DFT results

| Crystal | Space group | System | Functional | Result | measured |
|---|---|---|---|---|---|
| monoclinic ZnCr2O2Cl4 | No. 12 | - | r2SCAN+rVV10 | compression modulus 32 GPa | - |
| Cs2MnF5 | Cmc21 | bands: r2scan | DFT-r2SCAN | bandwidth W of the frontier d manifold 2.29 eV; t_max (frontier d bands) 0.109 eV; variation in orbital energy among the frontier d orbitals 1.92 eV | - |
| cubic PtSiSb | No. 198 | - | DFT-r2SCAN | formation enthalpy -0.39 eV atom⁻¹ | - |
| tetragonal CeB4C2 | No. 139 | - | DFT-PBE | formation enthalpy -0.20 eV atom⁻¹ | - |
| monoclinic ZrTiO4 | No. 13 | - | r2SCAN+rVV10 | mass density 5.34 g/cm³; formation energy ΔEcp relative to the most competing phases -4 meV per atom; cohesive energy 7.31 eV atom⁻¹ | ZrTiO4 (orthorhombic, Pbcn): density 5.15 g/cm³ (theoretical density from unit cell) |
| KAgFeSe2 | I-4m2 | - | DFT-r2SCAN | formation enthalpy -0.60 eV atom⁻¹ | - |
| orthorhombic GeF2 | No. 62 | - | r2SCAN+rVV10 | formation enthalpy -2.18 eV atom⁻¹ | GeF2 (P212121): formation enthalpy -157.35 kcal/mol, or -2.2745 eV/atom (298 K) |
| orthorhombic Ta2Nb2Pd | No. 69 | - | DFT-r2SCAN | formation enthalpy -0.13 eV atom⁻¹ | - |
| Li2Y3CuGe3 | R3m | - | DFT-r2SCAN | compression modulus 73 GPa | - |
| VI2 | Pnnm | - | DFT-HSE06 | calculated energy gap 2.93 eV | - |
| monoclinic Fe9Si3O16 | No. 6 | - | r2SCAN+U | net magnetic moment μ 0.00 μB/atom | - |
| AlRuReO6 | P42nm | - | DFT-r2SCAN | rigidity modulus 124 GPa; Young's modulus 322 GPa | - |